Computed values

At the DFT (PBE) level, Cl6 Si1 Zn1 in P-3 shows a ΔE vs. R-3 order of -44.43 meV atom⁻¹.
According to PW91, Ga1 In1 O3 in R32 (ordered R3 structure with 75% unlike-atom pairs) (remark: doubtful: it includes the strain energy of another functional's geometry) has a ΔE vs. R-3 order of 18.93 meV atom⁻¹.
According to DFT (PBE), Cr1 Mo2 N3 in R-3c (remark: doubtful: it includes the strain energy of another functional's geometry) has a ΔE vs. R-3 order of 13.74 meV atom⁻¹.